Simulation summary

1. O4SnZr [P2/c], wavelength: 193, thickness: 1200, diameter: 40, bias: 3, gap: HSE06, bands: semilocal: a photodiode's simulation (drift-diffusion, with HSE06's gap and AMSET on r²SCAN's bands) photodiode f_3dB 9.54 GHz, QE (λ = 193 nm) 100 %, bandwidth-efficiency product 9.54 GHz, photodiode saturation current density 1691.7 A/cm²
2. RuSeTe [P213], wavelength: 670, thickness: 2500, diameter: 30, bias: 5, gap: HSE06, bands: semilocal: a photodiode's simulation (drift-diffusion, with HSE06's gap and AMSET on r²SCAN's bands) photodiode f_3dB 4.57 GHz, QE (λ = 670 nm) 90 %, bandwidth-efficiency product 4.11 GHz, photodiode saturation current density 1296.6 A/cm²
3. Bi12SnO20 [I23], wavelength: 248, thickness: 2000, diameter: 50, bias: 3, gap: HSE06, bands: hse06: a photodiode's simulation (drift-diffusion, with HSE06's gap and carriers and r²SCAN's spectrum) photodiode f_3dB 0.90 GHz, QE (λ = 248 nm) 100 %, bandwidth-efficiency product 0.90 GHz, photodiode saturation current density 170.5 A/cm²
4. AlAs4GeMgTl [I-4], wavelength: 630, thickness: 600, diameter: 10, bias: 0.5, gap: HSE06, bands: semilocal: a photodiode's simulation (drift-diffusion, with HSE06's gap and AMSET on r²SCAN's bands) photodiode f_3dB 64.50 GHz, QE (λ = 630 nm) 99 %, bandwidth-efficiency product 63.76 GHz, photodiode saturation current density 8905.1 A/cm²
5. Al32O47 [C2], wavelength: 193, thickness: 2000, diameter: 50, bias: 3, gap: HSE06, bands: semilocal: a photodiode's simulation (drift-diffusion, with HSE06's gap and AMSET on r²SCAN's bands) photodiode f_3dB 5.80 GHz, QE (λ = 193 nm) 100 %, bandwidth-efficiency product 5.80 GHz, photodiode saturation current density 558.0 A/cm²
6. InSeTe [P21/c]: a photodiode's simulation (drift-diffusion, with HSE06's gap and carriers and r²SCAN+rVV10's spectrum) (remark: for evenly absorbed light, since the calculation absorbs none) photodiode f_3dB 17.05 GHz, photodiode saturation current density 10548.3 A/cm²
7. BiCaO3 [R3], wavelength: 430, thickness: 400, diameter: 20, bias: 0.8, gap: HSE06, bands: semilocal: a photodiode's simulation (drift-diffusion, with HSE06's gap and AMSET on r²SCAN's bands) photodiode f_3dB 11.34 GHz, QE (λ = 430 nm) 98 %, bandwidth-efficiency product 11.11 GHz, photodiode saturation current density 3287.1 A/cm²
8. Ag3AuSe2 [I4132]: a photodiode's simulation (drift-diffusion, with HSE06's gap and AMSET on r²SCAN's bands) photodiode f_3dB 6.03 GHz, bandwidth-efficiency product 6.03 GHz, photodiode saturation current density 663.4 A/cm², QE (λ = 780 nm) 100 %
9. AsCdGe2P3Zn [P1], wavelength: 670, thickness: 2000, diameter: 20, bias: 3, gap: HSE06, bands: semilocal: a photodiode's simulation (drift-diffusion, with HSE06's gap and AMSET on r²SCAN's bands) photodiode f_3dB 24.75 GHz, QE (λ = 670 nm) 99 %, bandwidth-efficiency product 24.57 GHz, photodiode saturation current density 3223.3 A/cm²
10. ordered Ba0.5Sr0.5O [R-3m], wavelength: 248, thickness: 2000, diameter: 80, bias: 5, gap: HSE06, bands: semilocal: a photodiode's simulation (drift-diffusion, with HSE06's gap and AMSET on r²SCAN's bands) photodiode f_3dB 2.34 GHz, QE (λ = 248 nm) 100 %, bandwidth-efficiency product 2.34 GHz, photodiode saturation current density 459.7 A/cm²
11. KTmO2 [P63/mmc], wavelength: 213, thickness: 1200, diameter: 40, bias: 3, gap: HSE06, bands: semilocal: a photodiode's simulation (drift-diffusion, with HSE06's gap and AMSET on r²SCAN's bands) photodiode f_3dB 7.73 GHz, QE (λ = 213 nm) 99 %, bandwidth-efficiency product 7.67 GHz, photodiode saturation current density 1826.6 A/cm²
12. Ge31Si [P3m1], wavelength: 940, thickness: 600, diameter: 5, bias: 1.2, gap: HSE06, bands: hse06: a photodiode's simulation (drift-diffusion, with HSE06's gap and carriers and r²SCAN's spectrum) photodiode f_3dB 136.29 GHz, QE (λ = 940 nm) 79 %, bandwidth-efficiency product 107.31 GHz, photodiode saturation current density 57763.8 A/cm²
13. InNaTe4Zn2 [Pmn21], wavelength: 470, thickness: 400, diameter: 20, bias: 0.8, gap: HSE06, bands: semilocal: a photodiode's simulation (drift-diffusion, with HSE06's gap and AMSET on r²SCAN's bands) photodiode f_3dB 32.65 GHz, QE (λ = 470 nm) 99 %, bandwidth-efficiency product 32.45 GHz, photodiode saturation current density 5695.7 A/cm²
14. ordered Hg0.5Cd0.5Br2 [R-3m], wavelength: 355, thickness: 2000, diameter: 50, bias: 3, gap: HSE06, bands: semilocal: a photodiode's simulation (drift-diffusion, with HSE06's gap and AMSET on r²SCAN's bands) photodiode f_3dB 1.23 GHz, QE (λ = 355 nm) 97 %, bandwidth-efficiency product 1.20 GHz, photodiode saturation current density 144.0 A/cm²
15. Cu2Se [Pca21], wavelength: 980, thickness: 1500, diameter: 20, bias: 2, gap: HSE06, bands: hse06: a photodiode's simulation (drift-diffusion, with HSE06's gap and carriers and r²SCAN+rVV10's spectrum) photodiode f_3dB 6.09 GHz, QE (λ = 980 nm) 99 %, bandwidth-efficiency product 6.02 GHz, photodiode saturation current density 795.8 A/cm²
16. Al3BiIn2Sb4 [R3m], wavelength: 940, thickness: 800, diameter: 10, bias: 2.8, gap: HSE06, bands: hse06: a photodiode's simulation (drift-diffusion, with HSE06's gap and carriers and r²SCAN's spectrum) photodiode f_3dB 86.60 GHz, QE (λ = 940 nm) 82 %, bandwidth-efficiency product 71.09 GHz, photodiode saturation current density 30741.6 A/cm²